DFT results

crystal, case, theory, remark, "maximum void radius under 18% tensile strain, atomic radii not subtracted [angstrom]", maximum relative lateral slip of neighbor atoms at 18% strain [angstrom]
Ni substituting for Cu at the Σ5 (210)[001] symmetric tilt grain boundary in fcc Cu, "one Ni atom per 0.14 nm² of boundary, pulled along its normal at 0 K with the lateral lattice held, 30-site bicrystal 3.6 Å across at its narrowest with boundaries 12 Å apart, strain counted from the clean bicrystal's length", DFT (r2SCAN), "the boundary hardly binds this guest, so it's unlikely to reach this coverage; not fully relaxed", 2.8, 1.1